NaCaHoH6 (P-6) / r²SCAN / density: 3.88 g/cm³ / energy above competing phases: -17 meV/atom
SrCaZn2F8 (I-4) / TASK / theoretical band gap: 7.86 eV
4H-SiC, doped with 10^18.9 cm⁻³ Al, grown at 1525 °C with anion share 1 / HSE06 defect energies in mass action / log10 of the holes per cm³: 17.74 / log10 of the compensating charge per cm³: 14.19 / supersaturation: -0.284 eV
N,N-dimethylaminodimethylsilane (DMADMS) at a process temperature of 120 °C / B3LYP-D3(BJ) saddle energies with OrbMol vibrations in transition-state theory / log10 of the selectivity for oxide: 10.1
GaGdGe (P-6m2), face: (0 0 1) / r²SCAN, with faces that a learned potential relaxed and DFT didn't / formation energy of a 5 nm particle, from slabs that a learned potential relaxed and DFT didn't: -0.547 eV per atom
CuBaB2O5 (C2), neutral vacancy on the O sublattice, under oxygen-rich conditions / r²SCAN / formation energy: 4.49 eV
AmO (P6_3mc) / r²SCAN / density: 10.77 g/cm³ / cohesive energy: 5.39 eV/atom / states at Fermi level: 0.224 per eV per atom [observed: AmO (fcc, Fm-3m): density = 13.397 g/cm³]
Pd6P (P4/mmm), (100) surface / r²SCAN / surface energy: 1.51 J/m²
GaSb:Zn ([Zn] = 10^20.6 cm⁻³, growth temperature 700 °C, anion share 0.73) / our DFT code (r²SCAN) / log10 of the holes per cm³: 20.60 / acceptor level: 0.0106 eV
RaRb2H4 (I-42d) / HSE06 / theoretical band gap: 3.89 eV
ZnO / HSE06 / theoretical least direct gap: 2.51 eV / density: 5.66 g/cm³ / energy above competing phases: -961 meV/atom [observed: band gap = 3.37 eV (wurtzite, bulk), density = 5.7 g/cm³ (zincite)]
LaCsTe2 (R-3m) / r²SCAN+rVV10 / formation energy: -1.76 eV per atom
Pt2GdBa (Pmn2_1) / r²SCAN / net magnetic moment: 1.83 μB per atom
SnS:Ga ([Ga] = 10^17 cm⁻³, growth temperature 400 °C, anion share 1) / VASP (PBEsol) / log10 of the holes per cm³: 19.38 / log10 of the solubility per cm³: 15.11 / supersaturation: 0.253 eV
AlAcO3 (Pm-3m), compare: mixture / PBEsol / volume in PBEsol: 11.37 Å³ per atom / formation energy in PBEsol: -3.383 eV per atom
BiTlO2 (I-4) / r²SCAN+rVV10 / net magnetic moment: 0.00 μB per atom